Relaxed structures from a DFT study of these cases:
- the reaction Mn* + Cl* + H2(g) → MnH* + HCl(g) at a top Mn atom (originally bonded to 5 Cl) on MnCl2(10-14)
- the reaction MnH* + Cl* → Mn vacancy + MnHCl(g) at a top Mn atom (originally bonded to 5 Cl) on MnCl2(10-14)
- the reaction Mn* + 2 Cl* → Mn vacancy + MnCl2(g) at a top Mn atom (originally bonded to 5 Cl) on MnCl2(10-14)
- the reaction Mn* + 2 Cl* + H2(g) → Mn vacancy + MnHCl(g) + HCl(g) at a top Mn atom (originally bonded to 5 Cl) on MnCl2(10-14)
- the etch reaction MnCl2(s) + H2(g) → MnHCl(g) + HCl(g) of bulk MnCl2 (R-3m)
- a top Mn atom (originally bonded to 5 Cl) carrying 1 H (the surface has 1 Cl fewer) on MnCl2(10-14)

They can include metastable forms and reference structures, such as a clean host or a free molecule. Learned potentials proposed many of the starting structures, and made any amorphous part.

A slab (47 Cl, 1 H and 24 Mn atoms, net moment 120 μB), relaxed in r2SCAN+rVV10 with the first 18 atoms held:
72
Lattice="13.1473 0 0 5.2802 12.0403 0 0 0 27.5" pbc="T T F"
Cl 13.055 0.14 6
Cl 2.979 2.147 6
Cl 6.051 4.154 6
Cl 9.121 6.161 6
Cl 12.193 8.168 6
Cl 15.264 10.174 6
Cl 8.175 0.903 6.336
Cl 11.246 2.909 6.336
Cl 14.317 4.916 6.336
Cl 4.241 6.923 6.336
Cl 7.312 8.93 6.336
Cl 10.383 10.937 6.336
Mn 10.707 0.38 6.488
Mn 13.779 2.386 6.488
Mn 3.703 4.393 6.488
Mn 6.774 6.4 6.488
Mn 9.845 8.407 6.488
Mn 12.916 10.414 6.488
Mn 8.016 1.146 8.83
Mn 11.087 3.149 8.831
Mn 14.16 5.156 8.834
Mn 4.092 7.144 8.832
Mn 7.17 9.159 8.828
Mn 10.23 11.175 8.837
Cl 10.521 0.666 8.923
Cl 5.539 1.578 8.895
Cl 13.59 2.669 8.924
Cl 8.613 3.589 8.89
Cl 3.517 4.665 8.924
Cl 11.686 5.592 8.897
Cl 6.599 6.671 8.923
Cl 14.768 7.591 8.897
Cl 9.669 8.683 8.923
Cl 4.695 9.586 8.883
Cl 12.732 10.701 8.927
Cl 7.753 11.603 8.898
Cl 13.041 0.102 11.34
Cl 15.306 10.171 11.341
Cl 7.959 1.234 11.4
Cl 2.961 2.139 11.369
Cl 11.024 3.239 11.402
Cl 6.044 4.154 11.381
Cl 14.103 5.241 11.405
Cl 9.127 6.167 11.382
Cl 4.035 7.219 11.4
Cl 12.213 8.182 11.373
Cl 7.123 9.24 11.399
Mn 4.654 9.644 11.445
Cl 10.173 11.267 11.406
Mn 5.471 1.667 11.467
Mn 8.548 3.684 11.46
Mn 11.632 5.692 11.467
Mn 14.71 7.686 11.482
Mn 7.687 11.692 11.476
Mn 12.658 0.364 13.745
Mn 15.227 10.643 13.746
Mn 2.707 2.381 13.807
Mn 5.851 4.399 13.824
Mn 8.982 6.448 13.822
Mn 12.1 8.51 13.81
Cl 14.569 7.958 13.945
Cl 7.498 11.933 13.941
H 10.829 0.209 13.982
Cl 5.313 1.886 13.953
Cl 8.417 3.887 13.951
Cl 11.494 5.922 13.954
Cl 4.531 9.836 13.951
Cl 13.457 2.563 14.28
Cl 3.479 4.611 14.307
Cl 6.623 6.635 14.323
Cl 9.747 8.704 14.306
Cl 12.893 10.78 14.282

A slab (47 Cl, 1 H and 24 Mn atoms, net moment 120 μB), relaxed in r2SCAN+rVV10 with the first 18 atoms held:
72
Lattice="13.1473 0 0 5.2802 12.0403 0 0 0 27.5" pbc="T T F"
Cl 13.055 0.14 6
Cl 2.979 2.147 6
Cl 6.051 4.154 6
Cl 9.121 6.161 6
Cl 12.193 8.168 6
Cl 15.264 10.174 6
Cl 8.175 0.903 6.336
Cl 11.246 2.909 6.336
Cl 14.317 4.916 6.336
Cl 4.241 6.923 6.336
Cl 7.312 8.93 6.336
Cl 10.383 10.937 6.336
Mn 10.707 0.38 6.488
Mn 13.779 2.386 6.488
Mn 3.703 4.393 6.488
Mn 6.774 6.4 6.488
Mn 9.845 8.407 6.488
Mn 12.916 10.414 6.488
Mn 8.019 1.127 8.832
Mn 11.086 3.155 8.821
Mn 14.173 5.151 8.83
Mn 4.097 7.176 8.842
Mn 7.171 9.146 8.829
Mn 10.21 11.17 8.842
Cl 10.54 0.661 8.931
Cl 5.532 1.565 8.87
Cl 13.589 2.654 8.93
Cl 8.608 3.573 8.877
Cl 3.524 4.679 8.924
Cl 11.698 5.593 8.878
Cl 6.592 6.672 8.921
Cl 14.772 7.603 8.871
Cl 9.669 8.683 8.921
Cl 4.711 9.644 8.912
Cl 12.726 10.691 8.924
Cl 7.703 11.598 8.912
Cl 2.937 2.093 11.322
Cl 15.333 10.192 11.322
Cl 7.941 1.218 11.382
Mn 5.454 1.638 11.429
Cl 11.035 3.232 11.373
Mn 8.549 3.659 11.442
Cl 6.039 4.132 11.354
Cl 14.124 5.257 11.382
Mn 11.644 5.678 11.444
Cl 9.135 6.143 11.36
Cl 4.063 7.296 11.387
Mn 14.738 7.703 11.43
Cl 12.218 8.167 11.353
Cl 7.141 9.194 11.394
Cl 10.113 11.251 11.386
Mn 4.705 9.792 11.461
Mn 7.568 11.666 11.46
H 5.505 11.699 11.696
Mn 12.939 0.32 13.459
Mn 2.796 2.397 13.757
Mn 5.867 4.408 13.791
Mn 8.956 6.414 13.799
Mn 12.032 8.44 13.789
Mn 15.109 10.442 13.757
Cl 5.328 1.88 13.92
Cl 8.409 3.883 13.933
Cl 11.495 5.901 13.935
Cl 14.566 7.917 13.92
Cl 10.604 0.664 13.994
Cl 13.56 2.596 13.995
Cl 4.482 9.884 13.951
Cl 7.577 11.907 13.951
Cl 3.513 4.634 14.284
Cl 6.607 6.645 14.296
Cl 9.687 8.66 14.296
Cl 12.772 10.685 14.286

A slab (47 Cl, 1 H and 24 Mn atoms, net moment 120 μB), relaxed in r2SCAN+rVV10 with the first 18 atoms held:
72
Lattice="13.1473 0 0 5.2802 12.0403 0 0 0 27.5" pbc="T T F"
Cl 13.055 0.14 6
Cl 2.979 2.147 6
Cl 6.051 4.154 6
Cl 9.121 6.161 6
Cl 12.193 8.168 6
Cl 15.264 10.174 6
Cl 8.175 0.903 6.336
Cl 11.246 2.909 6.336
Cl 14.317 4.916 6.336
Cl 4.241 6.923 6.336
Cl 7.312 8.93 6.336
Cl 10.383 10.937 6.336
Mn 10.707 0.38 6.488
Mn 13.779 2.386 6.488
Mn 3.703 4.393 6.488
Mn 6.774 6.4 6.488
Mn 9.845 8.407 6.488
Mn 12.916 10.414 6.488
Cl 14.736 7.61 8.717
Mn 8.005 1.142 8.823
Mn 11.088 3.147 8.83
Mn 14.17 5.132 8.823
Mn 4.121 7.159 8.794
Mn 10.198 11.187 8.849
Cl 10.52 0.662 8.936
Cl 5.516 1.586 8.867
Cl 13.59 2.667 8.937
Cl 8.623 3.599 8.893
Cl 3.506 4.653 8.911
Cl 11.702 5.619 8.895
Cl 6.615 6.679 8.92
Cl 9.669 8.698 8.931
Mn 7.153 9.184 8.864
Cl 12.718 10.693 8.93
Cl 4.681 9.597 8.957
Cl 7.726 11.615 8.972
Mn 14.714 7.806 11.15
Cl 7.904 1.246 11.347
Cl 3.954 7.111 11.269
Mn 5.439 1.714 11.43
Cl 2.951 2.157 11.412
Cl 11.068 3.286 11.383
Cl 6.079 4.195 11.404
Cl 14.117 5.376 11.402
Mn 11.639 5.711 11.442
Cl 9.161 6.192 11.428
Cl 7.125 9.22 11.43
Cl 10.153 11.294 11.426
Mn 8.575 3.662 11.454
Cl 12.255 8.231 11.548
Mn 4.611 9.587 11.572
Cl 15.282 10.071 11.598
Mn 7.65 11.681 11.606
Cl 13.038 0.023 11.684
Cl 10.284 0.836 13.718
Cl 5.395 1.905 13.949
Mn 2.817 2.44 13.858
Cl 8.488 3.873 13.939
Mn 5.928 4.392 13.856
Mn 8.981 6.389 13.87
Cl 4.446 9.048 13.922
Cl 11.549 5.9 14.013
Mn 11.975 8.332 13.962
Cl 7.602 12.032 14.081
Mn 12.749 0.631 14.159
Cl 13.622 2.837 14.349
Cl 3.581 4.679 14.331
Cl 9.696 8.69 14.376
Mn 15.91 10.65 14.435
Cl 6.704 6.573 14.533
Cl 13.839 9.355 14.96
H 17.363 11.495 15.342

A molecule (1 Cl, 1 H and 1 Mn atoms, net moment 5 μB), relaxed in r2SCAN+rVV10:
3
pbc="F F F"
Mn 0.039 -0.018 -0.178
H 0.382 -0.186 -1.773
Cl -0.421 0.203 1.951
